When the Co_In defect in IGZO (space group R3m, rhombohedral) (ordered model, neutral, 1e20 defects/cm³) is calculated with r²SCAN + T-matrix and Boltzmann transport (remark: this method missed its lab check; the real, disordered material conducts heat much less well), the mean phonon-defect scattering rate from the force-constant change alone (0.5 THz) is 0.0053 ns⁻¹, the mean phonon-defect scattering rate from the force-constant change alone (1 THz) is 0.086 ns⁻¹ and the mean phonon-defect scattering rate from the force-constant change alone (1.5 THz) is 0.46 ns⁻¹.
When the Pt_i defect in wurtzite gallium mononitride (space group P6_3mc, hexagonal) (charge +3, spin 1/2, about C1 symmetry, nucleus: Ga with 4 N at 1.82 to 2.09 Å and 1 Pt at 2.40 Å, 2.4 Å from the atom with the most spin) is calculated with DD-PBE0 on HSE06 geometries (remark: this charge is never the stable one; the isotropic part lacks core polarization), the isotropic ⁶⁹Ga hyperfine coupling a is -27.2 MHz and the axial ⁶⁹Ga hyperfine coupling b (A∥ = a + 2b) is 1.34 MHz.
When the reaction Si* + 4 CH3COOH(g) → Si vacancy holding 4 H + Si(CH3COO)4(g) at a top Si atom (originally bonded to 4 O) on amorphous SiO2 with 1.4 free OH per nm² (1.45 nm² cell) is calculated with ωB97M-V//r²SCAN+rVV10 (remark: r2SCAN+rVV10 missed its lab check on which materials etch; a state may be metastable; another Si also takes a fifth neighbour, which the equation doesn't show; one patch of a glass that a learned potential made; the site is in a strained three-membered ring; the surface is metastable, as it has a lower form), the overall reaction energy per atom removed is -1.74 eV.
When the recoil ejection of O from the surface of reconstructed clean β-Ga2O3(010) (kick along the outward normal to the O atom, which has 3 O-Ga bonds to the surface and lies 1.53 Å below the highest atom, 1.37 nm² cell at 0 K, one trajectory after a recoil of 8.658 eV) is calculated with r²SCAN molecular dynamics, the greatest force pulling the O back is 7.65 eV/Å, the rise of the O at the greatest force is 0.62 Å, the angle of its flight from the normal (as the O comes clear) is 7 degrees, the kinetic energy of its lateral motion (as the O comes clear) is 0.00 eV, the kinetic energy of the slab (as the O comes clear) is 1.07 eV and the largest displacement in the slab (as the O comes clear) is 0.42 Å.
When an Al atom (bonded to 3 Cl, and to O of the surface) of intact adsorbed AlCl3 on Si0.5Ge0.5(100) with OH and H coadsorbed at the Si and Ge sites, respectively, of every dimer, on alternate sides of the row (coverage 0.82 per nm²) is calculated with r²SCAN on r²SCAN+rVV10 geometries (remark: one random arrangement of the alloy), the Bader charge of Al (ground state) is 2.41 e, the Bader charge of Al (with the core hole, counting its charge) is 2.65 e and the adsorbate's gain of Bader electrons with the core hole (which overstates the charge transfer) is 0.17.
When an O atom (bonded to 2 Ga and 1 Zn at 1.84 to 2.07 Å) in a-Ga-Zn-O (cation ratio Ga:Zn = 5:1) (defect-free, quenched sample 7) is calculated with HSE06 on r²SCAN geometries (remark: such values missed their lab check; a learned potential made the glass), the quadrupole coupling C_Q of ¹⁷O is -5.29 MHz.
We ran LAK on r²SCAN geometries on an O atom (bonded to 2 In and 2 Zn; 3.72 Å from the defect) at an O vacancy (charge 0; the missing O was bonded to 1 In and 2 Ga; nearest metals In at 1.6 Å, Ga at 1.8 Å, Ga at 2.1 Å, In at 2.9 Å and In at 3.6 Å) in amorphous 2:3:1 indium-gallium-zinc oxide (remark: such values missed their lab check; a learned potential made the glass) and found that its quadrupole coupling C_Q of ¹⁷O is -1.83 MHz.
We ran r²SCAN+rVV10 on one CH4 molecule in amorphous GeSe2 (remark: not checked against measurements; a learned potential made the glass; in some cells counted from a lower form of the glass) and found that its solution energy at the lowest site (from the free gas, negative if bound, median over 5 cells) is -0.24 eV and its solution energy at the lowest site with zero-point energy (from the free gas, negative if bound, median over 5 cells) is -0.20 eV.
We ran r²SCAN ΔSCF on r²SCAN+rVV10 geometries on a C atom (bonded to 2 H, O and C; C-O 1.45 Å, C-C 1.51 Å; one of 2 alike) of intact adsorbed Si(OEt)4 on bare (0001)-oriented β-Si3N4 surface (coverage 0.67 per nm²) (remark: its lab check passed, but had no case like this; the surface is metastable, as it has a lower form; partly dissociated, with a bond stretched by over 18%) and found that its core-level C 1s binding energy (from the vacuum level of the adsorbate-free surface, calibrated to one measured line) is 292.07 eV.
When Rh solute in tantalum(III) nitride (space group P-62m, hexagonal) (rich limits set by the pure elements or spontaneous vacancies, ignoring other compounds) is calculated with PBEsol on r²SCAN geometries (remark: the same calculation in r2SCAN missed its lab check; may not be converged with the cell's size; this route is in doubt), the equilibrium activation energy of diffusion by Ta vacancies, from its most stable site (Ta-rich) is 6.59 eV and the equilibrium activation energy of diffusion by Ta vacancies, from its most stable site (N-rich) is 3.90 eV.
When the Co_Mg defect in magnesium monoxide (space group Fm-3m, cubic) (charge +2, spin 1/2, about D3d symmetry, nucleus: O with 1 Co at 1.92 Å and 5 Mg at 2.13 to 2.36 Å, 1.92 Å from the atom with the most spin, mean of 6 alike) is calculated with r²SCAN on HSE06 geometries (remark: in a test radical the isotropic part was over 25% off the all-electron value), the isotropic ¹⁷O hyperfine coupling a is -1.67 MHz and the axial ¹⁷O hyperfine coupling b (A∥ = a + 2b) is 5.93 MHz.
When magnesium diffusing by the vacancy mechanism in pentatitanium trisilicide (space group P6_3/mcm, hexagonal) (on Ti's site, paired with a vacancy of Ti) is calculated with RPBE on r²SCAN geometries (remark: not checked against measurements; a structure wasn't relaxed in its final electronic state; activation energies built on it missed their lab check), the migration barrier (along [001]) is 2.65 eV, the upper bound on the migration barrier (in all three dimensions) is 3.11 eV and the top of the highest hop in which the guest moves (above the lowest guest-vacancy pair) is 1.46 eV.
When an In atom (bonded to 6 O; 3.18 Å from the defect) at an O vacancy with one H 2.6 Å away (charge -1; as H on metal; the missing O was bonded to 1 In, 1 Ga and 2 Zn; the metals nearest to the vacant site are Ga at 1.6 Å, In at 1.7 Å, Zn at 2.2 Å, Zn at 2.3 Å and Zn at 3.6 Å) in amorphous 2:1:1 indium-gallium-zinc oxide is calculated with r²SCAN (remark: not checked against measurements; a learned potential made the glass; metals trap two of the electrons, and in HSE06 such forms are almost never as stable as charge +1; without the cell's charged background, about 0.2 eV higher per unit of positive charge; with the core hole its sign may differ), the initial-state In 1s binding-energy shift (relative to its element's mean in the defect-free film) is 0.30 eV and the initial-state In 1s binding-energy shift (relative to the same atom without the defect) is 0.09 eV.
We ran HSE06 on r²SCAN geometries on an O atom (bonded to 1 Ga and 2 Zn; 2.57 Å from the defect) at an O vacancy holding two H (charge 0; as two H on metals; the missing O was bonded to 2 In and 2 Zn; nearest metals In at 2.1 Å, Zn at 2.3 Å, In at 2.4 Å, Zn at 2.6 Å and Zn at 3.7 Å) in amorphous 5:1:3 indium-gallium-zinc oxide (remark: such values missed their lab check; a learned potential made the glass) and found that its quadrupole coupling C_Q of ¹⁷O is 5.43 MHz.
We ran r²SCAN+rVV10 on the reaction Sn-O + NH3 → Sn-NH2 + H-O of one molecule with one Sn-O bond in amorphous-phase ZnSnO3 (at one 2.04 Å bond picked as typical, with the attacked Sn bonded to 6 O, and the leaving O to 2 Sn and 1 Zn at angles of 127° and 128° to the bond) (remark: not checked against measurements; a learned potential made the glass; other bonds change too; the search is unsure in glasses with a metal; includes a lasting rearrangement of the glass) and found that its energy of the molecule beside the bond before it reacts (relative to the free gas and the empty glass) is 1.15 eV.
When a germanium vacancy (V_Ge) in the vicinity of the Ge(001)-GeO2 interface (8.4 Å into the Ge from interface 2, at a site bonded to 4 Ge, Fermi level at the VBM of Ge, against Ge) is calculated with r²SCAN (remark: one site in one model; not checked against measurements), the formation energy (charge 0) is 2.90 eV and the formation energy (charge -4) is 3.96 eV.
We ran r²SCAN+rVV10 on a C atom (bonded to O and 2 C, and to O of the surface) of intact adsorbed acetylacetone (enol) on hydroxyl-terminated hexagonal La2O3(0001) with a surface OH density of 10.0 nm⁻² (coverage 0.83 per nm²) (remark: one of several forms of this termination; the surface is metastable, as it has a lower form; at best metastable, as a reacted form is lower; a bond of the surface opens) and found that its bond length C-O is 1.45 Å, its shortest bond length C-C is 1.52 Å, its longest bond length C-C is 1.53 Å, its bond length C-O (to the surface) is 1.40 Å and its height above the adsorbate-free surface's top heavy atom is 0.9 Å.
When an In atom (bonded to 5 O at 2.06 to 2.17 Å) in amorphous 10:1:1 indium-gallium-zinc oxide (defect-free, quenched sample 7) is calculated with HSE06 on r²SCAN geometries (remark: such values missed their lab check, which had only other elements; a learned potential made the glass), the quadrupole coupling C_Q of ¹¹⁵In is 317 MHz.
When the reaction Li* + F* + CF3COOH(g) → Li(CF3COO)* + HF(g) at a top Li atom (originally bonded to 5 F) on LiF(100) surface (1.18 nm² cell) is calculated with rev-vdW-DF2//r²SCAN+rVV10 (remark: not checked against measurements), the reaction energy of the ligand's uptake is 0.34 eV.
When the addition reaction CrO2Cl2 + NH3 → Cr(NH2O)(OH)Cl2 in the gas phase is calculated with PBE0-D3(BJ)//ωB97X-D3(BJ) (remark: not checked against measurements; part of the path wasn't followed, so the barrier may be higher), the transition-state enthalpy at 298 K (relative to the separated reactants, triplet path, step 2 of 2) is -0.9 kJ/mol.
When an O atom (bonded to 4 In; 3.10 Å from the defect) at an O vacancy with one H 2.5 Å away (charge -1; as H on metal; the missing O was bonded to 3 In; the metals nearest to the vacant site are In at 1.7 Å, In at 2.0 Å, In at 2.5 Å, In at 3.3 Å and In at 4.0 Å) in In2O3 with an amorphous structure is calculated with r²SCAN (remark: such values missed their lab check; a learned potential made the glass; it may ionize in a larger cell; metals trap two of the electrons, and in HSE06 such forms are almost never as stable as charge +1), the quadrupole coupling C_Q of ¹⁷O is 1.70 MHz and the field-gradient asymmetry η is 0.49.
When initially clean Pd(111) after adsorption of 15.3 Cl atoms per nm² (0.79 nm² cell) is calculated with r²SCAN+rVV10 (remark: a rebuilt layer, which a real surface needn't reach; its electronic state is in doubt; r2SCAN+rVV10's magnetism here may be an artefact), the mean Bader charge before the modification (surface Pd bonded to 1 Cl of the added atoms) is 0.02 e, the mean Bader charge after the modification (surface Pd bonded to 1 Cl of the added atoms) is 0.09 e, the mean length of the intact back bonds to Pd before the modification (surface Pd bonded to 1 Cl of the added atoms) is 2.751 Å and the mean length of the intact back bonds to Pd after the modification (surface Pd bonded to 1 Cl of the added atoms) is 2.768 Å.
We ran HSE06 on r²SCAN geometries on Zn on Al's site at the Al core of the 90° Shockley partial in AlAs (space group F-43m) (Burgers vector 1/6⟨112⟩, line along ⟨110⟩, glide plane (111), core structure: glide set, with the double-period reconstruction, one defect per 16.1 Å of line) (remark: the same calculation in r2SCAN missed its lab check in Si; includes the potential of a charged line, which depends on the cell) and found that its binding energy to the dislocation (positive if they attract, Fermi level at mid-gap, charge +1 at the core and -1 in the bulk) is 0.86 eV and its binding energy to the dislocation (positive if they attract, charge -1) is -0.09 eV.
We ran r²SCAN on HSE06 geometries on B on Al's site next to a vacancy of Al in wurtzite AlN (space group P63mc) (charge -1, spin 1, about C1 symmetry, nucleus: N with 3 Al at 1.87 Å, 3.49 Å from the atom with the most spin) and found that its quadrupole coupling eQVzz/h of ¹⁴N is 4.52 MHz and its net spin on the atom (in its Voronoi cell) is 0.696 electrons.